First-principles data

When the point defect As_i in Mg1 Se8 Zn7 [F-43m] (atomically ordered alloy) is calculated with r2SCAN with HSE06 band edges (remark: a lower state may be missing; the guest may have taken a host atom's site; an unsure finite-size correction; the host's gap may be too narrow), the (3+/+) CTL above the VBM is 0.41 eV and the (3+/+) CTL below the CBM is 2.08 eV. We ran DD-r2SCAN on the point defect Ag_i in sapphire (Al2O3) (energetically preferred configuration in each charge state) (remark: the same atoms are lower as another defect; not checked against measurements) and found that its (3+/2+) CTL above the VBM is 1.93 eV, its d(ET − EV)/dp, +3/+2 level is -10 meV/GPa and its ∂(E_CBM − ε(+3/+2))/∂P is 60 meV/GPa. When Tc on Zr's site in monoclinic ZrO2 [P21/c] (net spin 2 μB at charge -3 and 1 μB at charge -4, in a metastable form at charge -4) is calculated with HISS (remark: one charge is never the lowest (negative U); the spin is unsure; one charge would lose its carrier to a band; this method missed its lab check), the (3-/4-) CTL above the VBM is 6.22 eV and the (3-/4-) CTL below the CBM is -0.08 eV. When interstitial Ru in MgZnO2 [Pmc21] (an ordered alloy) is calculated with DD-RSH-CAM (remark: a lower state may be missing; less sure for a partly filled d or f shell; a charge may not be stable; an unsure finite-size correction; the host's gap may be too wide; this method missed its lab check), the (5+/4+) CTL above the VBM is 0.21 eV and the (5+/4+) CTL below the CBM is 5.52 eV. When the point defect Be_Ta in B-Ta2O5 is calculated with HSE06 (remark: a charge may not be stable; the host's gap is unsure), the (+/0) CTL above the VBM is 1.62 eV. We ran HSE06 on the S_O–O_i complex in alpha-quartz SiO2 (energetically preferred configuration in each charge state) (remark: not checked against measurements) and found that its (0/2-) CTL above the VBM is 5.18 eV, its d(ET − EV)/dp, 0/-2 level is 60 meV/GPa and its ∂(E_CBM − ε(0/-2))/∂P is 45 meV/GPa. We ran r2SCAN+rVV10+SOC on Sn on B's site beside O on N's site in free-standing monolayer h-BN (remark: such values missed their lab check) and found that its (+/0) CTL above the VBM is -0.50 eV, its (+1/0) charge transition level relative to the vacuum level is -6.54 eV, its acceptor ionization energy (0/-) is 4.56 eV and its (0/-1) charge transition level relative to the vacuum level is -1.48 eV. We ran dielectric-dependent range-separated hybrid r2SCAN on Co substitutional at the Zr site of freestanding single-layer 1T-ZrS2 (remark: such values missed their lab check) and found that its (+/0) CTL above the VBM is 0.76 eV, its donor ionization energy (+/0) is 2.09 eV, its (+1/0) charge transition level relative to the vacuum level is -6.74 eV, its acceptor ionization energy (0/-) is 1.18 eV, its (0/-) CTL below the CBM is 1.67 eV and its (0/-1) charge transition level relative to the vacuum level is -6.32 eV. When Bi on Si's site in Si2CN4 [Aea2] is calculated with HSE06 (remark: spin-orbit coupling matters here, and is left out; a charge may not be stable; the carriers may be the host's own; the host's gap may be too narrow; this method missed its lab check), the (2-/3-) CTL above the VBM is 5.71 eV and the (2-/3-) CTL below the CBM is 0.07 eV. We ran G₀W₀@r2SCAN + r2SCAN relaxation energies on the point defect B_Nb in ferroelectric LiNbO3 [R3c] (remark: the carriers may be the host's own; a charge may not be stable; the host's gap is unsure; the carriers probably lie mostly on the host's atoms; a doubtful quasiparticle; not converged with the cell's size; not checked against measurements) and found that its (4+/3+) CTL above the VBM is 0.23 eV. When a single interstitial Sn atom in a-SiBCN:H with 8% H (lowest-energy site per supercell, averaged over supercells) is calculated with r2SCAN+rVV10 on r2SCAN geometries (remark: not checked against measurements; the glass is a bond-switching model; the guest binds to a flaw of the glass in some cells; a charge between them is left out, as it didn't stay on the guest; inside a band), the (4+/2+) CTL above the VBM is -0.48 eV. We ran DD-RSH-CAM on Cl on Se's site in orthorhombic Sb2Se3 [Pnma] (on the 4c site with 3 Sb neighbours at a mean 2.76 Å) (remark: a lower state may be missing; this method missed its lab check) and found that its (+/-) CTL above the VBM is 1.21 eV and its (+/-) CTL below the CBM is 0.16 eV. When the point defect N_O in cubic La2O3 is calculated with HSE06 (remark: r2SCAN misplaces the host's 4f levels; the host's gap may be too narrow; not checked against measurements), the (2+/0) CTL above the VBM is 1.88 eV, the (2+/0) CTL below the CBM is 3.07 eV, the acceptor ionization energy (0/-) is 2.21 eV and the (0/-) CTL below the CBM is 2.74 eV. When the point defect Y_Hf in monoclinic HfO2 [P2_1/c] is calculated with HSE06 (remark: the host's gap may be too narrow; not checked against measurements), the (+/-) CTL above the VBM is 0.81 eV and the (+/-) CTL below the CBM is 4.91 eV. We ran HSEsol on the point defect Bi_B in cubic BAs [F-43m] (energetically preferred configuration in each charge state) (remark: not checked against measurements) and found that its (+/0) CTL above the VBM is 1.02 eV, its d(ET − EV)/dp, +1/0 level is -4 meV/GPa and its ∂(E_CBM − ε(+1/0))/∂P is -2 meV/GPa. When the point defect Pd_Al in 2H-AlN (N↑ − N↓ equivalent to 3 μB at q = 0 and 2 μB at q = -1) is calculated with HSE06, the acceptor ionization energy (0/-) is 2.50 eV and the (0/-) CTL below the CBM is 3.10 eV. We ran G₀W₀@r2SCAN + r2SCAN relaxation energies on the point defect Sb_Al in normal spinel MgAl2O4 (remark: the host's gap may be too narrow; not converged with the cell's size; not checked against measurements) and found that its (0/2-) CTL above the VBM is 7.01 eV. We ran DD-RSH-CAM on the point defect Li_In in Al1 In1 P2 [P-4m2] (remark: may be too deep) and found that its acceptor ionization energy (0/-) is 0.38 eV, its (0/-) CTL below the CBM is 2.00 eV, its (-/2-) CTL above the VBM is 0.70 eV and its (-/2-) CTL below the CBM is 1.67 eV. When interstitial Au in rutile MgF2 [P42/mnm] is calculated with G₀W₀@r2SCAN + r2SCAN relaxation energies (remark: a lower state may be missing; spin-orbit coupling matters here, and is left out; less sure for a partly filled d or f shell; the host's gap may be too narrow; not converged with the cell's size; not checked against measurements), the (+/-) CTL above the VBM is 7.55 eV. When F on O's site next to Si on Hf's site in HfSiO4 [I41/amd] (in its lowest form at each charge) is calculated with DD-r2SCAN (remark: not checked against measurements), the (+/0) CTL above the VBM is 5.43 eV, the d(ET − EV)/dp, +1/0 level is 54 meV/GPa and the ∂(E_CBM − ε(+1/0))/∂P is -29 meV/GPa. We ran r2SCAN+rVV10 on substrate-free 1L-MoSi2N4 with one adsorbed Si atom (remark: such values missed their lab check) and found that its (+/0) CTL above the VBM is 0.37 eV, its donor ionization energy (+/0) is 1.53 eV, its (+1/0) charge transition level relative to the vacuum level is -5.10 eV, its acceptor ionization energy (0/-) is 2.03 eV, its (0/-) CTL below the CBM is -0.13 eV and its (0/-1) charge transition level relative to the vacuum level is -3.44 eV. We ran DD-PBE0 on r2SCAN geometries on Ir_i in Si-rich a-SiN:H with 13 at.% H (lowest-energy site per supercell, averaged over supercells) (remark: not checked against measurements; the glass is a bond-switching model; an electronic state is unsure) and found that its (+/0) CTL above the VBM is 1.61 eV and its acceptor ionization energy (0/-) is 1.78 eV. We ran r2SCAN+rVV10 on r2SCAN geometries on an extra Cr atom in hydrogenated amorphous silicon nitride (SiN:H) with 20% H (mean over cells' lowest sites) (remark: not checked against measurements; the glass is a bond-switching model; the guest binds to a flaw of the glass in some cells; inside a band) and found that its (3+/2+) CTL above the VBM is -0.19 eV. When the point defect Na_C in C [Fd-3m] (N↑ − N↓ equivalent to 2 μB at q = -1 and 1 μB at q = -2) is calculated with DD-r2SCAN (remark: the spin is unsure), the (-/2-) CTL above the VBM is 4.24 eV and the (-/2-) CTL below the CBM is 1.34 eV.